DFT results

| compound | symmetry | theory | smallest direct bandgap in single-shot GW (G₀W₀) with spin–orbit effects [eV] | calculated energy difference between the lowest direct and fundamental quasiparticle gaps (G₀W₀ including spin–orbit coupling) [eV] |
|---|---|---|---|---|
| Cd2Nb2O7 | Fd-3m | G0W0@r2SCAN (with r2SCAN's spin-orbit coupling added) | 3.99 | 0.40 |
| davemaoite (CaSiO₃) | No. 221 | G0W0@r2SCAN | 8.27 | 1.15 |
| Cs2(SH)I | P21/m | G0W0@r2SCAN (with r2SCAN's spin-orbit coupling added) | 5.93 | 0.00 |
| MgHgZn2Se4 | I-42m | G0W0@r2SCAN (with r2SCAN's spin-orbit coupling added) | 2.16 | 0.00 |
| mercury indium selenide (Hg₃In₂Se₆) | No. 146 | G0W0@r2SCAN (with r2SCAN's spin-orbit coupling added) | 0.93 | 0.00 |
| potassium lead oxide (K₂PbO₂) | No. 2 | G0W0@r2SCAN (with r2SCAN's spin-orbit coupling added) | 3.51 | 0.00 |
| cadmium beryllium selenide (Cd₃BeSe₄) | No. 121 | G0W0@r2SCAN (with r2SCAN's spin-orbit coupling added) | 2.23 | 0.00 |
| 4H-SnS₂ | No. 186 | G0W0@r2SCAN (with r2SCAN's spin-orbit coupling added) | 2.41 | 0.27 |
| ordered Mg₀.₂Hg₀.₄Cd₀.₄Se | No. 119 | G0W0@r2SCAN (with r2SCAN's spin-orbit coupling added) | 0.98 | 0.00 |
| Cd2SnSe4 | I-4 | G0W0@r2SCAN (with r2SCAN's spin-orbit coupling added) | 1.80 | 0.00 |
| K2ZnSe2 | Ibam | G0W0@r2SCAN (with r2SCAN's spin-orbit coupling added) | 3.91 | 0.00 |
| Mg2CdTe3 | Cc | G0W0@r2SCAN (with r2SCAN's spin-orbit coupling added) | 3.03 | 0.00 |